Computed values

DFT-r2SCAN predicts that a substitutional cadmium impurity at the tin site (Cd_Sn) in rutile stannic oxide (P42/mnm) (spin state with total moment 1 μB for defect charge -1 and 0 μB for defect charge -2) has a mass-weighted lattice relaxation ΔQ between the -1 and -2 charge states of 1.22 amu^½ Å and a maximum atomic displacement between charge states -1 and -2 of 0.08 angstrom.
DD-r²SCAN gives a substitutional cobalt impurity at the germanium site (Co_Ge) in rutile germania (P42/mnm) (overall spin moment 2 μB when the defect charge is -1, 3 μB when it is -2, metastable arrangement when it is -1) (remark: a lower electronic state was found) a mass-weighted lattice relaxation ΔQ between the -1 and -2 charge states of 1.24 amu^½ Å and a maximum atomic displacement between charge states -1 and -2 of 0.12 angstrom.
HISS predicts that the boron–gold complex (B_Si–Au_Si) in silicon (spin state with total moment 2 μB for defect charge 0 and 3 μB for defect charge -1) (remark: the spin is unsure; the pair isn't bound at some charges) has a mass-weighted lattice relaxation ΔQ between the 0 and -1 charge states of 1.42 amu^½ Å and a maximum atomic displacement between charge states 0 and -1 of 0.09 angstrom.
DFT-r2SCAN predicts that the vacancy–scandium complex (v_O–Sc_Hf) in baddeleyite-type hafnia (O site in a shell of 4 Hf, mean radius 2.20 Å, charge states -1 and -2 with net moments of 0 μB and 1 μB respectively) (remark: the pair isn't bound at some charges; one charge would lose its carrier to a band) has a mass-weighted lattice relaxation ΔQ between the -1 and -2 charge states of 1.99 amu^½ Å and a maximum atomic displacement between charge states -1 and -2 of 0.08 angstrom.